According to HSE06 hybrid DFT, polar orthorhombic (Pca21) Hf₀.₅Zr₀.₅O₂ with Sr on 6.25% of the cation sites and Nb on 12.5% of the cation sites (0 GPa, Hf₁₃Zr₁₃Nb₄Sr₂O₆₄ quasirandom supercell, single configuration) (remark: not checked against measurements) has an orientationally averaged ε∞ of 4.63.
At the DFT (PBEsol) level, monoclinic-phase ZrO₂ (P21/c) with 1.56% of anion sites occupied by N and 1.56% by H (no applied stress or strain, modeled with a Zr₃₂O₆₂NH cell) (remark: not checked against measurements) shows an orientationally averaged ε∞ of 5.37.
At the r2SCAN meta-GGA level, tetragonal P42/nmc HfO₂ with La and W substituting 6.25% and 3.12% of the cations, respectively (0 GPa, Hf₂₉La₂WO₆₄ quasirandom supercell, single configuration) (remark: not checked against measurements; the tetragonal cell is distorted, and is tetragonal only on average) shows an orientationally averaged ε∞ of 4.75.
At the DFT-LDA level, monoclinic P21/c HfO₂ with 18.8% cation-site Tb doping and 4.69% of O sites vacant for charge compensation (0 GPa, Hf₂₆Tb₆O₆₁ quasirandom supercell, single configuration) (remark: not checked against measurements) shows an orientationally averaged ε∞ of 4.80.
At the r²SCAN+rVV10 level, germanium and titanium co-doped ZrO₂, monoclinic P21/c polymorph, 6.25% and 6.25% of cation sites respectively (0 GPa, Zr₂₈Ge₂Ti₂O₆₄ quasirandom supercell, single configuration) (remark: not checked against measurements) shows an orientationally averaged ε∞ of 4.94.
At the r²SCAN+rVV10 level, cation–anion co-doped tetragonal Hf₀.₅Zr₀.₅O₂ (P42/nmc) with La on 3.12% of cation sites and H on 1.56% of anion sites (0 GPa, Zr₁₆Hf₁₅LaO₆₃H quasirandom supercell, single configuration) (remark: not checked against measurements) shows an orientationally averaged ε∞ of 4.93.
According to DFT (PBEsol), tetragonal P42/nmc ZrO₂ with Mg and Ta substituting 6.25% and 12.5% of the cations, respectively (0 GPa, Zr₂₆Ta₄Mg₂O₆₄ quasirandom supercell, single configuration) (remark: not checked against measurements) has an orientationally averaged ε∞ of 5.53.
At the HSE06 hybrid DFT level, tetragonal P42/nmc ZrO₂ with Ca and W substituting 3.12% and 3.12% of the cations, respectively (0 GPa, Zr₃₀CaWO₆₄ quasirandom supercell, single configuration) (remark: not checked against measurements) shows an orientationally averaged ε∞ of 4.69.
According to HSE06 hybrid DFT, monoclinic (P21/c) Hf0.75Zr0.25O2 with Gd on 6.25% of the cation sites and compensating vacancies on 1.56% of the O sites (stress-free, one quasi-random Hf23Zr7Gd2O63 cell) (remark: not checked against measurements) has an orientationally averaged ε∞ of 4.26.
At the r2SCAN meta-GGA level, yttrium and molybdenum co-doped HfO₂, monoclinic P21/c polymorph, 6.25% and 3.12% of cation sites respectively (0 GPa, Hf₂₉Y₂MoO₆₄ quasirandom supercell, single configuration) (remark: not checked against measurements) shows an orientationally averaged ε∞ of 4.64.
At the DFT (PBEsol) level, lanthanum and phosphorus co-doped HfO₂, monoclinic P21/c polymorph, 6.25% and 6.25% of cation sites respectively (0 GPa, Hf₂₈La₂P₂O₆₄ quasirandom supercell, single configuration) (remark: not checked against measurements) shows an orientationally averaged ε∞ of 4.79.
According to r2SCAN meta-GGA, polar orthorhombic (Pca21) HfO2 with Ho on 18.8% of the cation sites and compensating vacancies on 4.69% of the O sites (stress-free, one quasi-random Hf26Ho6O61 cell) (remark: not checked against measurements; the polar phase is strongly distorted) has an orientationally averaged ε∞ of 4.54.